Computed values

When one S atom on free-standing monolayer 1H-WSe2 with two Se vacancies, one in each face and as close as they can be is calculated with r2SCAN+rVV10 (remark: r2SCAN+rVV10 missed the one such barrier measured; bonds of the sheet break open), the energy of the penetration transition state with respect to the isolated atom is -3.91 eV and the penetration TS energy referenced to an adatom on the defect-free sheet is -2.30 eV.
We ran r2SCAN+rVV10 on Re adatom on a free-standing h-BN monolayer with a 21.8° 5-7 grain boundary with N-N bonds (remark: this method missed its lab check; the saddle is unconfirmed) and found that its transition-state energy relative to the isolated atom, for passage through the sheet is 0.83 eV, its transition-state energy for passing through the sheet, relative to bulk Re is 8.78 eV and its energy of the penetration transition state referenced to the adatom on the pristine sheet is 1.05 eV.